Calculated properties

formula; symmetry; system; method; remark; result
amorphous In2O3; -; O atom (bonded to 3 In at 2.09 to 2.17 Å), defect-free, quenched sample 3; LAK on r2SCAN geometries; "such values missed their lab check; a learned potential made the glass"; ¹⁷O QCC (C_Q) 4.59 MHz
amorphous Si3N4 film surface with NH2 and NH site densities of 4.3 and 4.3 nm⁻², respectively; -; "reaction RuO4 → RuO4* (in which the surface's Si-N bond parts) at a full inhibitor layer of butylamine (bound by BuNH2 → C4H11N*; 1.7 per nm²), 1.16 nm² cell, gas at 10 Pa"; transition-state theory on HSE06-D3(BJ)//r2SCAN+rVV10; "not checked against measurements; from a constrained structure, not a true saddle; its edge-sharing tetrahedra may be unusually reactive; one patch of a glass that a learned potential made; the adsorbed precursor is ionized, so this holds only at about one per cell; the slab has a lower form; with estimated vibrations"; lg(k/s⁻¹) for the reaction starting from the adsorbed state, 250 °C -23.2
diamond cubic Si; Fd-3m; Ge on Si's site, neutral, 1e20 defects/cm³; PBEsol (partly with r2SCAN force constants) + T-matrix and Boltzmann transport; the same calculation in r2SCAN missed its lab check; "reduction in lattice thermal conductivity at 300 K 35 %; additional thermal resistivity at 300 K 4.1 m K/kW"
MoO(CH2CHCH2)* fragmentation step giving MoO* + CH2CHCH2* on an Mo(321) slab; -; -; harmonic transition-state theory on optB88-vdW//rev-vdW-DF2; the same calculation in rev-vdW-DF2 missed its lab check on barriers; "log10 of the rate constant of the forward reaction in s⁻¹ at 200 °C 8.1; log10 of the rate constant of the forward reaction in s⁻¹ at 300 °C 8.9; log10 of the rate constant of the forward reaction in s⁻¹ at 400 °C 9.6; log10(k_rev/s⁻¹) at 300 °C, per site at unit coverages 5.1"
a-InGaO (In:Ga = 1:1); -; "12 O atoms (those within 4 Å of the defect) at an O vacancy (charge 0; the missing O was bonded to 1 In and 2 Ga; nearest metals Ga at 1.6 Å, In at 1.6 Å, Ga at 2.7 Å, Ga at 3.0 Å and In at 3.2 Å)"; r2SCAN; "not checked against measurements; a learned potential made the glass"; average initial-state O 1s core-level binding energy shift relative to the same atoms in the defect-free structure -0.11 eV
amorphous InGaZnO_x (In/Ga/Zn molar ratio 4/1/1); -; "O atom (bonded to 3 In; 3.15 Å from the defect) at interstitial H (charge -1; as H on metal; nearest metals In at 1.8 Å, In at 2.0 Å, In at 2.9 Å, In at 3.0 Å and Ga at 3.0 Å)"; HSE06 on r2SCAN geometries; "such values missed their lab check; a learned potential made the glass; usually not the lowest form at this charge"; ¹⁷O QCC (C_Q) 5.19 MHz
gaseous SeH(OMe); -; name: hydrido(methoxo)selenium; ωB97X-D3(BJ); -; "Hirshfeld charge of the selenium atom 0.09 e; Hirshfeld (stockholder) charge of the terminal H directly attached to the central Se 0.04 e; methoxo ligand charge (Hirshfeld) -0.12 e"
InGaZnO4; P2/m; Zn on Ga's site next to Zn on Ga's site, Ga and Zn ordered in rows, charge -1, spin 1/2, about Cs symmetry, nucleus: Zn with 4 O at 1.94 to 2.00 Å, 2.46 Å from the atom with the most spin; DD-PBE0 on HSE06 geometries; the isotropic part lacks core polarization; "isotropic part of the zinc-67 hyperfine coupling -24.1 MHz; ⁶⁷Zn dipolar hyperfine coupling T (A∥ = a_iso + 2T) 2.95 MHz"
ZrSi2; Cmcm; stoichiometric crystal; r2SCAN + transition-state theory with r2SCAN vibrations; "this method missed its lab check on diffusion in compounds; a lower path may exist"; "activation energy for net-transport (not tracer) diffusion of Zr along the b axis at 300 °C 6.89 eV; log₁₀ of the b-axis Zr diffusivity for net mass transport (not the tracer diffusivity) in cm²/s at 100 °C -91.5; log₁₀ of the b-axis Zr diffusivity for net mass transport (not the tracer diffusivity) in cm²/s at 300 °C -59.0; log₁₀ of the b-axis Zr diffusivity for net mass transport (not the tracer diffusivity) in cm²/s at 400 °C -50.0; pre-exponential factor of the net-transport (non-tracer) diffusion coefficient of Zr along the b axis 40 cm²/s; ΔV* for Zr diffusion ∥ b (net transport, not tracer) 1.03 atomic volumes"
an isolated pair of neutral S and Tl atoms; -; lowest electronic state found, spin-unrestricted; scalar-relativistic r2SCAN; -; "total spin squared ⟨S²⟩ at an interatomic distance of 1.3 Å 0.76; total spin squared ⟨S²⟩ at an interatomic distance of 1.4 Å 0.76; total spin squared ⟨S²⟩ at an interatomic distance of 1.5 Å 0.76; total spin squared ⟨S²⟩ at an interatomic distance of 1.6 Å 0.76; total spin squared ⟨S²⟩ at an interatomic distance of 1.8 Å 0.76; total spin squared ⟨S²⟩ at an interatomic distance of 2 Å 0.76"
gaseous SiF3(OiPr)⁺; -; doublet, cation of: trifluoro(isopropoxy)silane; ωB97X-D3(BJ); -; energy of zero-point vibrations 2.880 eV
ZrNiP2; P4/nmm, tetragonal; r2SCAN structure; r2SCAN; -; "(ρ₀λ)_a, constant mean free path 15.2 ×10⁻¹⁶ Ω m²; (ρ₀λ)_c, constant mean free path 56.1 ×10⁻¹⁶ Ω m²; ρ0λ from the directionally averaged conductivity in the constant-mean-free-path approximation 20.1 ×10⁻¹⁶ Ω m²"
gaseous C6F12O; -; name: perfluoro(2-methyl-3-pentanone); ωB97M-V//ωB97X-D3(BJ); -; "IP_vert 11.60 eV; adiabatic ionization energy 11.05 eV; adiabatic electron affinity EA_ad 1.69 eV"
the reaction C2H5* → CH3* + CH2* on Si-terminated MnP-type RhSi(011) (axes b < a < c); -; -; rev-vdW-DF2; this method missed its lab check; Ea from the adsorbed reactant 2.22 eV
amorphous In-Ga oxide (In:Ga = 2:1); -; "O atom (neighbours Ga at 1.89 Å (which has 4 O), In at 2.16 Å (5 O), In at 2.31 Å (6 O), In at 2.35 Å (6 O); 2.71 Å from the defect) at an O vacancy (charge +1; the missing O was bonded to 1 In and 2 Ga; nearest metals Ga at 2.0 Å, In at 2.1 Å, Ga at 2.6 Å, Ga at 2.9 Å and In at 3.6 Å)"; HSE06 on r2SCAN geometries; "a learned potential made the glass; the structure isn't a minimum in HSE06; it may ionize in a larger cell; this form is never the stable one in HSE06"; "s-like net spin within the atom's PAW radius 0.006 electrons; α minus β p-electron population in the atom's PAW sphere 0.026 electrons"
AlH3(N(CH3)3) adsorbed on Al-terminated θ-CuAl2(001); -; -; rev-vdW-DF2; -; "ΔZPE_ads 0.05 eV; Bader charge on the adsorbate (net) -0.74 e; adsorption-induced work function change at a coverage of one adsorbate per 1.46 nm² -1.08 eV; largest harmonic frequency of the adsorbed species 3044 cm^-1"
sp²-hybridized amorphous BN; -; one Xe atom, at one cell's lowest site, centred 2.82 Å from the nearest atom of the undisturbed glass, closest contact Xe to N 3.09 Å, at rest; r2SCAN+rVV10; the glass is a bond-switching model; "highest harmonic eigenfrequency of the guest with the glass immobilised 120 cm^-1; harmonic vibrational frequency of the guest's 2nd highest mode with the glass atoms frozen 80 cm^-1; 3rd highest guest harmonic frequency in the frozen-host approximation 50 cm^-1"
TiC; Fm-3m; B trapped at a vacancy of C, B next to 6 Ti; r2SCAN; -; "Bader charge on B -1.43 e; Bader atomic volume of boron 12.8 Å^3"
gaseous ZrCl(NH2)3; -; name: triamidochlorozirconium; ωB97M-V//ωB97X-D3(BJ); "not checked against measurements; the ion is at best metastable; a dipole-bound anion wouldn't show in this basis"; adiabatic electron affinity EA_ad -0.09 eV
bare (110) face of RuAl; -; "surface Ru atom (bonded to 6 Al and 4 Ru, and to C and Si of the adsorbate; 0.2 Å above the adsorbate-free surface's top heavy atom) beside reacted SiMe3Cl (split into C2H6Si (on Ru), CH3 (on Ru) and Cl (on Al and Ru)), coverage 1.00 per nm²"; r2SCAN on r2SCAN+rVV10 geometries; other products may be lower; "initial-state Bader charge of Ru (no core hole) -1.55 e; net Bader charge of the core-ionized ruthenium atom, core-hole charge included -1.47 e"
BaAg5; P6/mmm; r2SCAN structure; r2SCAN + Boltzmann transport with a constant mean free path; "this method missed its lab check; a component's sign depends on the scattering that is assumed; so anisotropic that a polycrystal's value can lie far from the mean"; "weak-field ordinary Hall coefficient at 295 K with the magnetic field along the a axis -1.32 ×10⁻¹⁰ m³/C; ordinary part of the weak-field Hall coefficient at 295 K for H//c (RH < 0 if electron-like) -6.54 ×10⁻¹⁰ m³/C; direction-averaged ordinary low-field Hall coefficient RH at 295 K (negative for electrons) -3.06 ×10⁻¹⁰ m³/C"
gas-phase dissociation ZrCp → Zr + Cp; -; -; PBE0-D3(BJ)//ωB97X-D3(BJ); "not checked against measurements; a ground state's spin is unsure; an atom's spin-orbit lowering may be too small"; energy required to break the bond at T = 0 K 4.44 eV
neutral Ar atom interacting with a neutral Ag atom in vacuum; -; lowest electronic state found, classical scattering by the repulsive part of the potential, by centre-of-mass energy; scalar-relativistic LDA; not checked against measurements; "σm at 100 eV 3.97 Å²; σm at 300 eV 2.43 Å²; σm at 1000 eV 1.32 Å²; σm at 3000 eV 0.645 Å²"
1L-SnSe in the SnS-type phase; -; at -1% biaxial strain, relaxed from a polar start; LDA; "not checked against measurements; it has no polar well"; calculated band gap 0.55 eV
layered hexagonal (held flat) AlN with Mg on 16.7% of the cation sites and Ti on 16.7% of the cation sites; -; stress-free, one quasi-random Al32Mg8Ti8N48 cell; PBEsol; not checked against measurements; "unit-cell parameter a 3.374 Å; unit-cell parameter c 4.183 Å"
aqueous cleavage of the Sn-O bond of Sn(CH3)(OH)2-OSn(OH)2CH3 (a cluster model of a tin-oxo resist) by HF2⁻ with NH4⁺; -; 3 further explicit waters, etchant at 1 mol/L, its parts already together, a path on which the metal first binds the new group; ωB97M-V/C-PCM//B3LYP-D4; "this method missed its lab check; includes the metal's uptake of water; the metal may hold too few waters; forms with a further bridge, which can be much lower, were left out"; "reactant-complex free energy at 25 °C, referenced to the free reactants -7.5 kJ mol⁻¹; first transition-state free energy referenced to the reactants at infinite separation (tin–fluorine bond formation, 25 °C) 2.1 kJ mol⁻¹; ΔG of the first intermediate (bond unbroken, new non-aqua ligand on the metal) vs. separated reactants at 25 °C -50.5 kJ mol⁻¹; Gibbs free energy of TS2 (Sn–F bond formation) relative to the separated reactants at 25 °C -6.0 kJ mol⁻¹; Gibbs free energy of the second intermediate (bond intact, new non-water ligand on the metal) relative to the separated reactants at 25 °C -50.2 kJ mol⁻¹; G(TS3, 2 H transfers) − ΣG(isolated reactants) at 25 °C -17.3 kJ mol⁻¹"
a-InGaZnO (In:Ga:Zn = 3:1:1) with one O atom replaced by N; -; at an O site originally bonded to Zn at 2.00 Å, Zn at 2.06 Å, In at 2.12 Å, In at 2.21 Å, Fermi level at the conduction band minimum, against ½N2 and ½O2; r2SCAN; "a learned potential made the glass; not checked against measurements, and a related check on crystals missed; a single hole may be bound too weakly; one site in one model"; defect formation energy, q = 0 4.70 eV
amorphous In-Ga-Zn oxide (In:Ga:Zn = 2:1:3); -; "14 O atoms (those within 4 Å of the defect) at an O vacancy holding one H (charge -1; as H on metal; the missing O was bonded to 1 In and 2 Zn; nearest metals Zn at 1.9 Å, Zn at 2.2 Å, In at 2.4 Å, In at 2.8 Å and Zn at 3.1 Å)"; r2SCAN; "not checked against measurements; a learned potential made the glass; it may ionize in a larger cell; metals trap two of the electrons, and in HSE06 such forms are almost never as stable as charge +1; without the cell's charged background, about 0.2 eV higher per unit of positive charge"; average initial-state O 1s core-level binding energy shift relative to the same atoms in the defect-free structure -0.09 eV
reaction Hacac* → acac* + H* on Si-terminated CoSi2(111); -; Hacac: acetylacetone (enol), acac: acetylacetonate; harmonic transition-state theory on RPBE//rev-vdW-DF2; the reactant is unbound in this method, so this means little; "log10 of the rate constant of the forward reaction in s⁻¹ at 200 °C 13.0; log10 of the rate constant of the forward reaction in s⁻¹ at 300 °C 13.1; log10 of the rate constant of the forward reaction in s⁻¹ at 400 °C 13.1"
bare ruthenium(0001); -; "reaction Hf(NMe2)4 → Hf(NMe2)3* + NMe2* (Hf(NMe2)4 = tetrakis(dimethylamido)hafnium) at a full inhibitor layer of ethanethiol (bound by EtSH → C2H5S* + ½ H2; 6.3 per nm²), 1.57 nm² cell"; optB88-vdW//r2SCAN+rVV10; "not checked against measurements; a structure isn't fully relaxed; from a constrained structure, not a true saddle"; "apparent activation energy relative to the separated reactants 4.00 eV; activation barrier from the adsorbed state 4.78 eV; transition-state energy difference between the inhibited and uninhibited surfaces (inhibited − uninhibited, each at its best site) 6.57 eV"
Sn-doped polar orthorhombic (Pca2_1) Hf0.5Zr0.5O2 with Sn on 6.25% of the cation sites and uncompensated vacancies on 3.12% of the O sites; -; stress-free, one quasi-random Hf15Zr15Sn2O62 cell; r2SCAN+rVV10; -; "⟨Z*⟩ of Sn 3.40 e; ⟨Z*⟩ of Hf 5.27 e; ⟨Z*⟩ of Zr 5.35 e; ⟨Z*⟩ of O -2.68 e"
β-phase ZrF4(100); -; "ligand transfer F* + AlCl(CH3)2 → Cl* + AlF(CH3)2, which hands Cl to a top Zr atom (originally bonded to 6 F; already with 1 Cl in place of as many F), 1.54 nm² cell"; r2SCAN+rVV10; "this method missed its lab check on barriers; a higher saddle may lie on the way; a lower path may exist"; "activation energy from the adsorbed state 0.61 eV; ETS relative to the separated reactants -1.16 eV; reverse activation energy from the adsorbed products 0.51 eV; maximum energy climb along the path through desorption, from any state to a later one 2.18 eV"